Simulation summary

Q: What does LDA give for Cu2InGaTe4 in I-42m?
A: The heat of formation is -0.13 eV per atom.

Q: What does vdW-DF2 give for dolomite-type BaB<sub>2</sub>SnO<sub>6</sub>?
A: The heat of formation is -2.66 eV per atom.

Q: What does PBEsol give for Hf<sub>2</sub>CAs in R3m, rhombohedral?
A: The heat of formation is -0.99 eV per atom.

Q: What does PET-MAD-S 1.6 (machine-learned potential) give for Y<sub>6</sub>P<sub>3</sub>TeSe<sub>2</sub> in C2/m, monoclinic?
A: The heat of formation is -1.95 eV per atom.

Task: estimate the r²SCAN+D3(BJ) result for GeSnS<sub>2</sub>Te<sub>2</sub> in P3m1, trigonal.
Answer: heat of formation -0.24 eV per atom

Q: What does MACE-MPA-0 (machine-learned potential) give for NaScCuAgCl6 in R3?
A: The heat of formation is -1.48 eV per atom.

Q: What does PBEsol give for half-Heusler MgPdSb?
A: The heat of formation is -0.63 eV per atom.

Q: What does HSE06 give for Sn<sub>2</sub>Ge<sub>3</sub> in C2/m, monoclinic (remark: doubtful: it includes the strain energy of another functional's geometry)?
A: The heat of formation is 0.05 eV per atom.

Task: estimate the BEEF-vdW result for InScB<sub>2</sub>Sb<sub>4</sub> in I-42m, tetragonal.
Answer: heat of formation 0.25 eV per atom

Q: What does optPBE-vdW give for Ti<sub>6</sub>PdCu in Pm-3, cubic?
A: The heat of formation is -0.20 eV per atom.

Task: estimate the PBEsol result for NaLiRaSnSe<sub>4</sub> in I-4, tetragonal.
Answer: heat of formation -1.13 eV per atom

Q: What does PET-OMat-S (machine-learned potential) give for Ge<sub>2</sub>Sn<sub>2</sub>S<sub>3</sub>Se in Pm, monoclinic (remark: doubtful: it relaxed to a cell whose proportions differ from the given one's by over 8%)?
A: The heat of formation is -0.32 eV per atom.

Task: estimate the PBEsol result for BaBO3 in P1.
Answer: heat of formation -2.45 eV per atom

Task: estimate the LDA result for Na<sub>2</sub>YSbTe<sub>4</sub> in P2/m, monoclinic (remark: doubtful: it includes the strain energy of another functional's geometry).
Answer: heat of formation -0.86 eV per atom

Task: estimate the HSE06 result for TaVAsP in Imm2 (remark: doubtful: it includes the strain energy of another functional's geometry).
Answer: heat of formation -0.83 eV per atom

Task: estimate the HSE06 result for TiNiIn<sub>5</sub> in P4/mmm, tetragonal.
Answer: heat of formation -0.10 eV per atom

Task: estimate the MACE-MPA-0 (machine-learned potential) result for MgHgSe2 in R-3m.
Answer: heat of formation -0.66 eV per atom

Task: estimate the HSE06 result for Hf3Zr in P-6m2.
Answer: heat of formation 0.00 eV per atom

Q: What does r2SCAN give for SrCa<sub>3</sub>Cd<sub>2</sub>O<sub>6</sub> in C2, monoclinic?
A: The heat of formation is -2.52 eV per atom.

Task: estimate the PBEsol result for BaYAu2 in P4/mmm.
Answer: heat of formation -0.75 eV per atom

Task: estimate the r2SCAN result for PbB<sub>2</sub>Se<sub>4</sub> in I422, tetragonal.
Answer: heat of formation -0.31 eV per atom

Q: What does PBEsol give for NbPd<sub>2</sub> in Immm, orthorhombic?
A: The heat of formation is -0.46 eV per atom.

Q: What does r²SCAN-L give for inverse Heusler Co<sub>2</sub>NiGa?
A: The heat of formation is -0.11 eV per atom.

Task: estimate the HSE06 result for Zr<sub>3</sub>P<sub>4</sub> in I-43d, cubic.
Answer: heat of formation -1.26 eV per atom

Q: What does PBEsol give for CaPd7 in Fm-3m?
A: The heat of formation is -0.26 eV per atom.

Task: estimate the HSE06 result for Hf<sub>3</sub>ZrPd<sub>2</sub> in P4mm, tetragonal (remark: doubtful: it includes the strain energy of another functional's geometry).
Answer: heat of formation -0.57 eV per atom

Task: estimate the HSE06 result for Ca<sub>3</sub>Ag<sub>2</sub> in Immm, orthorhombic.
Answer: heat of formation -0.21 eV per atom

Q: What does MACE-MPA-0 (machine-learned potential) give for NaHgSbSe<sub>4</sub> in I-4, tetragonal (remark: doubtful: it relaxed to a cell whose proportions differ from the given one's by over 8%)?
A: The heat of formation is -0.34 eV per atom.

Q: What does PET-OMat-S+D3(BJ) (machine-learned potential) give for Cs3RbAg2Bi2 in Pm?
A: The heat of formation is -0.28 eV per atom.

Q: What does r²SCAN+rVV10 give for HfPdNiCu in Pmmm, orthorhombic?
A: The heat of formation is -0.35 eV per atom.

Q: What does PBEsol give for BaScAu<sub>2</sub>Ga<sub>2</sub> in P-3m1, trigonal?
A: The heat of formation is -0.75 eV per atom.

Task: estimate the PBEsol result for SiGe<sub>3</sub> in Imm2, orthorhombic.
Answer: heat of formation 0.02 eV per atom